hybrid DFT (HSE06) gives monoclinic Li3POSe3 (#8) a calculated direct gap E_g,dir of 3.548 eV.

DFT (r2SCAN) predicts that tetragonal Rh2CoBi (#139) has a mean density of states in a window of roughly ±0.2 eV centred on E_F of 0.371 states/eV per atom, an average Fermi velocity of 5.448 10⁵ m/s, a spin polarisation near the Fermi level of 4.60 %, a polycrystalline shear modulus in the Voigt-Reuss-Hill approximation of 58.31 GPa, an E_VRH of 156.7 GPa and a second-order elastic constant C11 of 215.5 GPa.